Simulation summary

Crystal  Case  Method  Remark  Result
reaction Al(acac)I* → Al(acac)* + I* on Al-terminated NiAl(100)  acac: acetylacetonate  rev-vdW-DF2  this method missed its lab check; close to its periodic image, so may depend on the cell's size  reaction barrier measured from the adsorbed reactant 0.38 eV
the reaction CH3OH* → CH3O* + H* on Rh(100)  -  RPBE//rev-vdW-DF2  -  reaction barrier measured from the adsorbed reactant 0.68 eV; apparent activation energy relative to the gas-phase reactant 0.60 eV
decomposition of adsorbed Mo(CH2CHCHCH2)2(CH2CHCHCH) to adsorbed Mo(CH2CHCHCH2)2 and adsorbed CH2CHCHCH on the Mo(110) surface  -  RPBE//rev-vdW-DF2  -  reaction barrier measured from the adsorbed reactant 1.92 eV
reaction CH2N* → CH2* + N* on Al-terminated D023-ZrAl3(110)  -  rev-vdW-DF2  this method missed its lab check  reaction barrier measured from the adsorbed reactant 1.33 eV
reaction MoH(Cp)* → Mo(Cp)* + H* on Mo/Si-terminated tetragonal MoSi2(110)  -  RPBE//rev-vdW-DF2  -  reaction barrier measured from the adsorbed reactant 0.62 eV
NiSi(010) surface step CH3CCH3(ad) → CH3CCH2(ad) + H(ad) (Ni/Si-terminated, cell edges b < a < c)  -  optB88-vdW//rev-vdW-DF2  the same calculation in rev-vdW-DF2 missed its lab check; the barrier may be too low, as DFT didn't follow the whole path  reaction barrier measured from the adsorbed reactant 1.01 eV
reaction AlH3(N(CH3)3)* → AlH3* + N(CH3)3* on Al/Ir-terminated IrAl(110) precovered with 3.9 Al per nm²  1.02 nm² of surface per periodic cell  r2SCAN+rVV10//rev-vdW-DF2  the same calculation in rev-vdW-DF2 missed its lab check on clean surfaces' barriers; the surface itself rearranges; the barrier may be far too high, as the path may not begin at the reactant's lowest pose; only an estimate, as no saddle converged  reaction barrier measured from the adsorbed reactant 0.89 eV
reaction Al(hfac)* → Al* + hfac* on Al/Cu-terminated θ-CuAl2(101)  hfac: hexafluoroacetylacetonate  RPBE//rev-vdW-DF2  a much lower path may exist  reaction barrier measured from the adsorbed reactant 1.00 eV
the reaction CH3CH2OH* → CH3CHOH* + H* on Pt(111)  -  RPBE//rev-vdW-DF2  the reactant is unbound in this method, so this means little  reaction barrier measured from the adsorbed reactant 0.63 eV
reaction Hf(CH3)2Cp2* → Hf(CH3)2(Cp)* + (Cp)* on Hf/N-terminated HfN(100)  -  RPBE//rev-vdW-DF2  an adsorbed state has a lower form, perhaps behind a barrier; the saddle is mainly another motion than the bond's breaking; the reactant is unbound in this method, so this means little  reaction barrier measured from the adsorbed reactant 1.67 eV
the reaction H2O2* → 2 OH* on Ir(111) precovered with 1.9 (Cp) per nm²  1.61 nm² cell  optB88-vdW//rev-vdW-DF2  the same calculation in rev-vdW-DF2 missed its lab check on clean surfaces' barriers; the layer has a lower arrangement that the search missed  reaction barrier measured from the adsorbed reactant 0.00 eV; activation barrier for the back reaction starting from separately adsorbed products 2.59 eV
O atom transfer from adsorbed CO2 to the Al-terminated Ni2Al3(10-11) surface, leaving CO*  -  rev-vdW-DF2  this method missed its lab check  reaction barrier measured from the adsorbed reactant 0.67 eV; apparent activation energy relative to the gas-phase reactant -1.21 eV